| formula | space group | system | theory | remark | result | lab value |
|---|---|---|---|---|---|---|
| trigonal GaScAgYO5 | #157 | - | DFT (r2SCAN) | - | ρ 5.49 g/cc; ΔE vs. competing phases 45 meV/atom; cohesive energy E_c 5.88 eV/atom | - |
| cubic Sr4LiB3N6 | #229 | - | DFT (PBEsol) | - | bulk modulus B_0 80 GPa | - |
| rhombohedral TiSr4O6(01-12) slab | #167 | - | DFT (r2SCAN) | - | molecular CH4 adsorption energy (DFT, r2SCAN) -0.24 eV | - |
| rhombohedral Ac6RbP5Te2 | #166 | - | DFT (r2SCAN) | - | cell volume per atom 34.5 A^3/atom | - |
| orthorhombic AlBi3O6 | #36 | - | r²SCANh | - | formation energy per atom -1.68 eV/atom | - |
| tetragonal Si2Te3I2 | #81 | - | r²SCAN+D4 | - | bulk modulus B_0 5 GPa | - |
| tetragonal Zn5K2Te6 | #115 | - | r²SCAN+rVV10, for its lowest face | - | surface energy 0.22 J/m^2; ionisation energy (IE) for this crystal face 2.22 eV | - |
| trigonal TlGeAsO6 | #163 | wavelength: 589 | HSE06 with independent particles | - | HSE06 absorption coefficient at 589 nm 0 per μm; ion-clamped IPA dielectric constant computed on HSE06 bands 4.05 | - |
| orthorhombic Ta4AsSe | #51 | - | r²SCAN+rVV10, with faces that a learned potential relaxed and DFT didn't | - | E_form of a 5 nm particle from MLFF-relaxed slabs not re-relaxed in DFT -0.318 eV/atom | - |
| monoclinic Pb3AgBa3 | #12 | - | DFT (r2SCAN) | - | cell volume per atom 37.5 A^3/atom | - |
| rutile (TiO2) | - | - | DFT (PBEsol) | - | shear modulus μ 112 GPa; E 289 GPa | shear modulus = 110 GPa (rutile, 298 K), Young's modulus = 290 GPa (rutile) |
| LiMnPd2 | Fm-3m | - | DFT (r2SCAN) | the magnetic order is undecided | magnetic moment per atom 1.16 μB per atom | - |
| MgV4O8 | Imm2 | - | hybrid DFT (HSE06) | - | cell volume per atom 11.2 A^3/atom | - |
| rhombohedral Pt4Ir | #166 | - | DFT (r2SCAN) | - | shear modulus μ 80 GPa; E 219 GPa | - |
| rhombohedral NbHfC2 | #166 | - | DFT (PBEsol) | - | shear modulus μ 209 GPa; E 504 GPa | - |
| ecandrewsite (TiZnO3) | - | - | PBE0 | - | magnetic moment per atom 0.00 μB per atom | - |